Calculated properties

We ran HSE06 on an As_2O≡Ga• centre near the interface of Al2O3 on cation-terminated In0.5Ga0.5As(001) (0.5 Å into the In0.5Ga0.5As from interface 2, the lower cation-terminated (001) face of In0.5Ga0.5As against Al2O3, total charge 0, reaction: Ga-Cl + H2O → Ga-OH + HCl) (remark: one path at one site in one model; not checked against measurements) and found that its reactant-state energy measured from the neutral passivated site and a gas-phase H2O molecule at infinite separation is 0.57 eV, its transition-state energy ETS referenced to the isolated neutral passivated dangling bond and H2O(g) is 2.27 eV and its energy of the final state with respect to the neutral passivated site alone and a free H2O molecule is 2.17 eV.

We ran optB88-vdW//rev-vdW-DF2 on the elementary step SiH3Cl* → SiH2Cl* + H* on RuSi(110) (CsCl structure, Ru/Si termination) precovered with 7.2 Cl nm⁻² (0.97 nm² surface supercell) (remark: not checked against measurements; the layer rearranges into a higher form than its reference, and a lower one may exist) and found that its energy change of the surface reaction, each species adsorbed on its own is -0.10 eV.

When an N atom (bonded to 1 H at 1.00 Å and 3 Ga at 1.96 Å; bonded to the added H; 1.4 Å into the GaN from the interface at the Ga face (0001) of GaN) at interstitial H (charge +1; 2.4 Å into the GaN from the interface at the Ga face (0001) of GaN) in a stack of coherently strained Al0.25Ga0.75N on GaN(0001) is calculated with HSE06 ΔSCF (remark: atoms' shifts narrowly missed their lab check; one small model of the interface; the alloy is an ordered stand-in), the N 1s BE shift vs. the same atom without the defect is 1.27 eV.

We ran HSE06 ΔSCF on r2SCAN+rVV10 geometries on a Mo atom (in a molecule with no bond to the surface; bonded to 12 C) of intact adsorbed Mo(C6H6)2 on Al2O3 (amorphous, 7.2 surface OH per nm²) (surface coverage 0.90 nm⁻²) (remark: its lab check passed, but had no case like this; one small patch, and a learned potential made the glass; the surface is metastable, as it has a lower form; its calibration, in a metal, may not carry over; less sure for a transition metal in a compound) and found that its Mo 3d5/2 core ionization energy (relative to the vacuum level of the surface with no adsorbate, calibrated using one experimental peak) is 231.99 eV.

We ran rev-vdW-DF2//r2SCAN+rVV10 on the reaction N-GaMe2* + N → N-GaMe(CH2)* + NH (hydrogen abstraction by a radical; following N-H* + GaMe3 → N-GaMe2* + CH4; the grafted Ga is bonded to one N and one NH2 of the surface) on GaN(10-10) passivated with one NH2 group per top-layer Ga and one H atom per top-layer N (0.99 nm² surface cell) (remark: not checked against measurements) and found that its activation energy from the adsorbed state is 0.65 eV, its saddle-point energy relative to the reactant asymptote is 0.55 eV, its activation barrier for the reverse reaction, starting from the adsorbed products is 0.03 eV and its overall activation energy (maximum energy increase from any state to any later state, including desorption) is 0.85 eV.

We ran r2SCAN+rVV10 on Fe_6 cluster adsorbed on a freestanding MoS2 monolayer with a top-side S vacancy concentration of 1/16 (lowest-energy flat-lying configuration) (remark: the flat form isn't level) and found that its shortest Fe-Fe distance in the cluster is 2.25 Å, its distance to the nearest surface S atom is 2.23 Å, its cluster net charge from Bader analysis is 2.00 e, its net Hirshfeld spin moment of the cluster is 18.0 μ_B and its E_adh, frozen free-cluster reference (positive = bound) is 7.31 eV.

We ran PBEsol on r2SCAN geometries on Fe_Au in purple gold (Fm-3m) (remark: not checked against measurements) and found that its dissolution energy of Fe with elemental bulk Fe and Au as reference states is 1.33 eV.

When Pt interstitial in a-Si2N2O (in charge state -1, EF = (E_VBM + E_CBM)/2, averaged over the most favourable site per cell) is calculated with r2SCAN+rVV10 on r2SCAN geometries (remark: not checked against measurements; a learned potential made the glass), the E_sol vs. bulk Pt is 2.16 eV and the solution energy relative to a free Pt atom is -3.95 eV.